Calculated properties

Crystal; System; Method; Remark; Result
amorphous InGaZnO4 of low density (5.24 g/cm³); -; DD-PBE0; a learned potential made the glass; ε∞ 3.26
SiCl2 adsorbed on Si0.5Ge0.5(100)-(2×1), with one H on each dimer atom; coverage 0.82 per nm², reacted: its Si on 1 Ge and 1 Si, inserted into a surface bond, and in the surface 1 Ge-Si bond opened; RPBE-D3//r²SCAN+rVV10; "not checked against measurements; one random arrangement of the alloy; other products may be lower"; reactive adsorption energy relative to the gas-phase molecule (negative = exothermic) -1.94 eV
the gas-phase reaction MgCp2 + NH3 → MgCp(NH2) + CpH; -; r²SCAN-D4//PBE0-D3(BJ); "not checked against measurements; the saddle lies below the separated products; the barrier from the reactants' complex may be much higher"; single-step enthalpy of the transition state relative to separated reactants at 298 K 73.3 kJ/mol
Hf(NEt2)4 adsorbed on Si(100)-(2×1), with one OH and one H on each dimer, and every OH on the same side of the row; associative (non-dissociative) adsorption at 0.42 nm⁻²; HSE06-D3//r²SCAN+rVV10; "not checked against measurements; at best metastable, as a reacted form is lower in r2SCAN+rVV10"; adsorbate binding energy Eb (more negative = stronger binding) -1.07 eV
hafnium oxide; oxygen recoil atom, monoclinic baddeleyite structure, axes a < b < c, β = 99°, bonded to 4 Hf, 192-atom cell at 0 K, kicked along [0.17 -1 0.28], 30° from pointing at a bonded neighbour, on a line that passes 1.1 Å from the Hf atom 1.9 Å ahead, one trajectory after a recoil of 35.7 eV; r²SCAN molecular dynamics; -; "PKA displacement at t = 27.34 fs 2.82 Å; PKA displacement at t = 41.64 fs 2.43 Å; PKA displacement at t = 61.53 fs 2.35 Å; PKA displacement at t = 93.53 fs 2.12 Å; PKA displacement at t = 139.62 fs 1.30 Å; PKA displacement at t = 208.91 fs 0.89 Å"
SiO2(0001) (α-quartz, initially bare, Si-O-Si terminated) after O → 2 Cl substitution at 1.4 sites/nm²; reaction O(surface) + Cl2(g) → 2 Cl(surface) + 1/2 O2(g), A = 1.44 nm² per surface cell; HSE06//r²SCAN+rVV10; "not checked against measurements; a rebuilt layer, which a real surface needn't reach"; mean energy of reaction for building up this coverage from zero 1.03 eV
initially bare Cu(110), after adsorbing 11.2 H per nm²; reaction H(g) → H(surface), 0.72 nm² cell; RPBE//r²SCAN+rVV10; r2SCAN+rVV10 missed its lab check; mean energy of reaction for building up this coverage from zero -2.33 eV
amorphous oxide with a metal composition of In:Ga:Zn = 1:3:6; "Zn atom (neighbours O at 1.89, 1.93, 2.01 and 2.01 Å; nearest metal Ga at 2.81 Å; 4.57 Å from the defect) at an O vacancy (charge +1; the missing O was bonded to 2 Ga and 1 Zn; nearest metals Ga at 1.7 Å, Ga at 1.8 Å, Zn at 2.6 Å, Zn at 3.2 Å and Ga at 3.3 Å)"; LAK on r²SCAN geometries; "a learned potential made the glass; this form is never the stable one in HSE06"; "s-channel spin population in the atom's projector augmented-wave sphere 0.002 electrons; p-orbital spin population in the atom's PAW sphere 0.003 electrons; d component of the site-projected spin magnetisation (PAW sphere) 0.002 electrons"